## Y$_2$GaAlO$_6$ (space group Cm)
PBEsol results
effective mass of electrons: 0.44 m0